Q: What does r²SCAN give for rocksalt zirconium mononitride (#225)?
A: The Zr 4d electron count per atom (filled states) is 2.4, the occupied Zr 4d band center relative to the Fermi level is -4.29 eV, the N 2p electron count per atom (filled states) is 4.1 and the occupied N 2p band center relative to the Fermi level is -5.35 eV.

Q: What does r²SCAN give for MgZnGe (Pnma)?
A: The avg. Bader charge (Mg) is 1.60 e, the avg. Bader charge (Zn) is 0.06 e and the avg. Bader charge (Ge) is -1.66 e.